Calculated properties

compound; case; method; remark; result
TS of the ligand exchange Ti(CH3)2Cl2(g) + Al(CH3)3(g) → Ti(CH3)3Cl(g) + Al(CH3)2Cl(g); singlet path, step 1 of 2; ωB97X-D3(BJ); -; "magnitude of the imaginary frequency 57 cm-1; total Hirshfeld charge on the first reactant's atoms 0.20 e"
Al(acac)Cl2* = AlCl2* + acac* on Ni2Al3(10-11) (Al-terminated); acac: acetylacetonate; harmonic transition-state theory on optB88-vdW//rev-vdW-DF2; "the same calculation in rev-vdW-DF2 missed its lab check on barriers; DFT didn't follow the whole path"; "log10 of the forward rate constant in s⁻¹ (200 °C) 0.5; log10 of the forward rate constant in s⁻¹ (300 °C) 2.8; log10 of the forward rate constant in s⁻¹ (400 °C) 4.4; log10 of the backward rate constant in s⁻¹ (300 °C, per site at unit coverages) 5.5; log10 of the reaction probability per collision from the gas (300 °C) 0.0"
monoclinic zirconium oxide; pair made of a substitutional carbon impurity at the oxygen site and a substitutional nitrogen impurity at the oxygen site (C_O–N_O), charge 0, spin 1/2, on the O site with 4 Zr at a mean 2.21 Å and the O site with 3 Zr at a mean 2.09 Å, about C1 symmetry, nucleus: Zr with 6 O at 2.07 to 2.31 Å and 1 C at 2.41 Å, 3.69 Å from the atom with the most spin; DD-PBE0 on HSE06 geometries; "this charge is never the stable one; the sign means little, as η is near 1"; quadrupole coupling eQVzz/h of ⁹¹Zr -34.7 MHz
a-SiO_x with x = 1.75 (simulation cell: Si40O70); reaction Si-Si + H2 → Si-H + H-Si of one molecule with one Si-Si bond, at one 2.33 Å bond picked for a low transition state and as typical, with the attacked Si bonded to 3 O and 1 Si, and the leaving Si to 2 O and 2 Si at angles of 103°, 113° and 114° to the bond; PBE0-D3(BJ) on r2SCAN+rVV10 geometries; "the same calculation in r2SCAN+rVV10 missed its lab check on reaction energies; the glass is a bond-switching model"; reaction energy (from the free gas and the empty glass, negative if favourable) 0.43 eV
non-crystalline Ga2O3; "O atom (bonded to 3 Ga; 2.75 Å from the defect) at an O vacancy holding two H (charge +2; as one H on metal and a hydroxyl; the missing O was bonded to 3 Ga; nearest metals Ga at 1.7 Å, Ga at 2.1 Å, Ga at 2.9 Å, Ga at 3.3 Å and Ga at 3.4 Å)"; DFT (r2SCAN); "such values missed their lab check; a learned potential made the glass"; "quadrupole coupling C_Q of ¹⁷O 6.24 MHz; field-gradient asymmetry η 0.49"
the reaction Mo(PhEt)2* → Mo(cyclo[C(CHCH3)CHCHCHCHCH])(PhEt)* + H* on Mo(110) precovered with 9.1 CO per nm²; 1.75 nm² cell, PhEt: ethylbenzene; rev-vdW-DF2; "this method missed its lab check on clean surfaces' barriers; includes a transfer of charge that depends on the cell, and is probably overstated"; activation barrier from the adsorbed reactant 0.64 eV
gaseous ZnCpMe; name: (cyclopentadienyl)(methyl)zinc; binary-encounter-Bethe (BEB) theory on G0W0 levels//ωB97X-D3(BJ); not checked against measurements; "total electron-impact ionization cross section at 10 eV 0.422 Å²; total electron-impact ionization cross section at 12 eV 1.32 Å²; total electron-impact ionization cross section at 15 eV 3.11 Å²; total electron-impact ionization cross section at 20 eV 6.77 Å²; total electron-impact ionization cross section at 30 eV 12.2 Å²; total electron-impact ionization cross section at 50 eV 16.8 Å²"
protolytic elimination of CH4 from Pt(CH3)I(CO)2 + HI to form PtI2(CO)2 in the gas phase; -; ωB97X-D3(BJ); -; "activation entropy at 298 K and 1 bar (from separated reactants, singlet path) -141.0 J/(mol K); zero-point contribution to the activation enthalpy (from separated reactants, singlet path) -0.3 kJ/mol"